Bi₂Sb₄Te₉ [C2/m, No. 12], freestanding sheet, layer count 2
functional: PBE+D3(BJ)
energy of cleavage: 0.45 J/m2

Ge4Si3C [R3m], As substituting for Ge (site 2 of 4), 1 in 16
functional: r²SCAN
near-Fermi-level density of states (DOS, window half-width ≈ 0.4 eV): 0.105 states/eV per atom

Mo₃WO₁₂ [Amm2, No. 38], freestanding sheet, layer count 2
functional: rev-vdW-DF2
energy of cleavage: 0.28 J/m2

ZnMg₃O₄ (110) [P4/mmm, No. 123], 8.5 Å slab
functional: PBE
⟨d_NN⟩: 2.116 Å
film thickness t from the outermost nuclear positions: 6.593 Å
shortest interatomic distance: 2.093 Å

Na₂Rb₃CsO₆ [Pmm2, No. 25]
functional: PBE+D3
mean atomic volume: 20.6 Å³ per atom

c-boron monoarsenide (110), 15.3 Å slab
functional: LDA
theoretical band gap: 0.28 eV
measured: BAs (cubic, F-43m): band gap 2.1 eV (single crystal, (110) face, approximate, interior of cleaved surface, p-type, possible tip-induced band bending, scanning tunnelling spectroscopy)

ZnPbO₂ [P4/nmm, No. 129], neutral O-site vacancy (next to 4 Pb), 32-atom supercell, elemental reference states
functional: TPSS
remark: doubtful: it includes the strain energy of another functional's geometry
formation energy: 3.50 eV

FeB-type manganese monoboride (001), 8.1 Å slab
functional: r²SCAN
net magnetic moment μ: 1.12 μB/atom

Nb₂HfSnS₈ [P3m1, No. 156], neutral native Nb interstitial, 48-atom supercell, elemental reference states
functional: LDA
remark: doubtful: it includes the strain energy of another functional's geometry
formation energy: -1.70 eV

Al₂CS (11-20) [R3m, No. 160], 6.9 Å slab
functional: HSEsol
theoretical band gap: 1.88 eV

Ga₄CdMgO₈ [F-43m, No. 216]
functional: LDA
bulk modulus B_0: 184 GPa

Cs3K [Fm-3m]
functional: WC
theoretical band gap: 0.00 eV

SrBaH₃NO₆ [P-6, No. 174]
functional: HSEsol
remark: doubtful: it includes the strain energy of another functional's geometry
enthalpy of mixing ΔH_mix from the P-62m end members Sr₂H₃NO₆ and Ba₂H₃NO₆: 2.831 meV/atom

Ni₁₁CoFe₃Mn [P4/mmm, No. 123]
functional: r²SCAN
near-Fermi-level density of states (DOS, window half-width ≈ 0.4 eV): 0.569 states/eV per atom
near-E_F spin polarization: -46.62 %
largest on-site spin moment: 3.367 μB

hP12-WB2 [P63/mmc], P substituting for B (site 2 of 3), 1 in 32
functional: PBE
ΔE_sub: 4.55 eV

alpha-manganese monosulfide (001), 20.4 Å slab
functional: revPBE
remark: not the ground state
near-Fermi-level density of states (DOS, window half-width ≈ 0.2 eV): 0.446 states/eV per atom
near-E_F spin polarization: 0.41 %
largest on-site spin moment: 4.209 μB

theta-CuAl₂ (101), 5.7 Å slab
functional: PBE
⟨d_NN⟩: 2.494 Å
film thickness t from the outermost nuclear positions: 4.271 Å
shortest interatomic distance: 2.435 Å

niobium iron antimonide half-Heusler (110), 8.4 Å slab
functional: MACE-MPA-0+D3(BJ) (machine-learned potential)
surface energy γ: 2.31 J/m2

zirconium oxide, (100)-oriented slab, ~8 Å thick
functional: PBEsol
electron affinity χ: 3.78 eV

lithium aluminide, (110)-oriented slab, thickness of about 11 Å, with substitution of the outermost Li by Cd
functional: r²SCAN
remark: doubtful
near-Fermi-level density of states (DOS, window half-width ≈ 0.2 eV): 0.299 states/eV per atom

Ga₆P₂AsSb₃ [P3m1, No. 156]
functional: PBEsol
length of lattice vector a: 4.115 Å
unit cell dimension c: 20.17 Å

VGaRb₄F₁₂ [P-3m1, No. 164], neutral interstitial O atom, cell size N_atoms = 36
functional: B3LYP
theoretical maximum bandgap in the neighbourhood of the Fermi energy: 2.887 eV
theoretical highest occupied to lowest unoccupied eigenvalue gap: 2.887 eV

YLi₂ [Fd-3m, No. 227], neutral interstitial O atom, 24-atom simulation cell, Y-rich chemical potentials
functional: LDA
formation energy: -6.31 eV

tin monocarbide [P6₃mc, No. 186], N dopant on a C site (site 2 of 3), on 1 of 18 sublattice sites
functional: PBEsol
theoretical maximum bandgap in the neighbourhood of the Fermi energy: 0.368 eV
theoretical highest occupied to lowest unoccupied eigenvalue gap: 0.000 eV